First-principles data

formula  symmetry  system  functional  remark  E_form [eV atom⁻¹]  lab value
IrCo4NiGa2  R-3m  -  r²SCAN  -  -0.10  -
Hf5Pt3  P-4m2, No. 115  -  HSE06  doubtful: it includes the strain energy of another functional's geometry  -0.82  -
Zr4Cr3C2N5  R3m, No. 160  -  PBEsol  -  -1.06  -
ScIn2Al2N5  R3m, No. 160  R3m order with 10% unlike pairs  GAM  doubtful: it includes the strain energy of another functional's geometry  -0.19  -
Li2NbVS4  P-6m2, No. 187  -  PBEsol  -  -1.34  -
TiCr2Pt9  P4/mmm, No. 123  -  HSE06  -  -0.60  -
Al5Ga2P6As  R3m, No. 160  -  r²SCAN  doubtful: it includes the strain energy of another functional's geometry  -0.66  -
TiGeO4  P-4m2, No. 115  -  PBEsol  -  -2.30  -
Mg2PbZnTe4  Pm  -  r²SCAN  -  -0.69  -
IrCoPb2  P4/mmm, No. 123  -  r²SCAN  -  0.57  -
SrIn  Cmcm, No. 63  -  r²SCAN+D3(BJ)-ATM  -  -0.57  -
BaNbB4  P6/mmm  -  RPA@r²SCAN  doubtful: it includes the strain energy of another functional's geometry  -0.33  -
Pt5Ag3  R-3m  -  TM  -  -0.02  -
Sr4Bi2O  I4mm  -  HSE06  -  -1.60  -
CoPtNi2Al4  P4mm, No. 99  -  PBEsol  -  -0.73  -
Ta3SiC  Cmcm, No. 63  -  r²SCAN  doubtful: it includes the strain energy of another functional's geometry  -0.69  -
Pd3NiSn2Sb6  R-3, No. 148  -  r²SCAN  -  -0.26  -
Ge8Cd2SeS5Te4  Cm, No. 8  -  MACE-MPA-0 (machine-learned potential)  -  -0.21  -
Mg4Rh8Al3Si  Pm-3m, No. 221  -  PBEsol  -  -0.82  -
HfZrTi2O8  Cm, No. 8  -  LDA  doubtful: it includes the strain energy of another functional's geometry  -3.59  -
Si6H16O4P2  P-1  -  GAM  doubtful: it includes the strain energy of another functional's geometry  -0.46  -
Ni2Au4Cu3Sn3  P3m1  -  r²SCAN  -  0.05  -
CuMoO4  Cmcm, No. 63  -  HSE06  -  -1.53  CuMoO4 (P-1): formation enthalpy = -226.6 kcal/mol
AuCu4Ni2  P-1, No. 2  -  HSE06  -  0.07  -